Calculated properties

Formula & Symmetry & System & Theory & Result & observed \\
\hline
W2CO & P-6m2, hexagonal & - & PBE & calculated band gap 0.00 eV & - \\
zinc-blende CdS & - & - & PET-OMAD-S (machine-learned potential) & shear modulus (Hill average) 16.51 GPa; Young's modulus (Hill average) 45.37 GPa; elastic constant C11 72.12 GPa; elastic constant C12 53.98 GPa; elastic constant C44 24.63 GPa; Poisson's ratio (Hill average) 0.374 & CdS (P63mc): Young's modulus 45 GPa; CdS (hexagonal, P63mc): shear modulus 15 GPa (polycrystal, 293 K), Poisson's ratio 0.38 (polycrystal, 293 K) \\
ordered W0.6Mo0.4Si2 & C2/m, monoclinic & - & PET-OMat-S (machine-learned potential) & volume 13.6 Å³/atom & - \\
C5Si & P3m1, trigonal & -1.5% (0001) biaxial strain & PBEsol & static dielectric constant 8.0 & - \\
MgZnSiO4 & C2/m & -3% uniaxial strain along [010] & r2SCAN & energy relative to the unstrained cell 3.626 meV/atom; uniaxial stress, positive in tension -3.882 GPa & - \\
Rh2YSi2 & I4/mmm, tetragonal & - & PBE & volume 16.6 Å³/atom & - \\
SnS & - & ultrathin sheet & LDA & electron affinity 3.41 eV & - \\
ZrPtP2 & P4/nmm, tetragonal & - & PBE & lowest optical phonon at the zone centre (negative if imaginary) -93.54 cm⁻¹ & - \\
La2ScAlO6 & P4/mmm & at 6 GPa & r2SCAN & volume 11.8 Å³/atom & - \\
Mo3Nb2HfN6 & P3m1, trigonal & +1.5% uniaxial deformation along [1-100] & PBEsol & volume 10.4 Å³/atom & - \\
RuMn2Co3O8 & C2/m, monoclinic & - & r2SCAN & calculated gap between filled and empty bands at the mesh's k-points, which can be wider than the band gap (0 if under 0.1 eV) 0.00 eV & - \\
NbSSe & R3m, rhombohedral & - & PBE+D3(BJ) & elastic constant C13 10.02 GPa; elastic constant C33 69.96 GPa; elastic constant C44 15.07 GPa; Poisson's ratio (Hill average) 0.250 & - \\